DFT results

r2SCAN+rVV10 gives an unsupported 8-cation-layer (011) slab cleaved from ferroelectric o-HfO₂ (Pca21) (polar axis c, bare, faces named by its polarization as cut) (remark: not checked against measurements) an E_rel of the parent crystal (reference: bulk monoclinic P21/c) of 44.8 meV per cation.

HSE06 on r2SCAN+rVV10 geometries gives an unsupported 2-cation-layer (001) slab cleaved from ferroelectric o-Hf₀.₅Zr₀.₅O₂ (Pca21) (polar axis c, Hf and Zr in alternate planes, with 2 H2O taken up on each face per 26 Å² cell) (remark: not checked against measurements) an E_rel of the parent crystal (reference: bulk monoclinic P21/c) of 67.1 meV per cation.

r2SCAN on r2SCAN+rVV10 geometries predicts that a cubic-derived (Fm-3m) ZrO₂ (110) film with 8 layers of metal ions and vacuum on both sides (with 2 H2O taken up on each face per 36 Å² cell) (remark: not checked against measurements) has an E_rel of the parent crystal (reference: bulk monoclinic P21/c) of 167.6 meV per cation.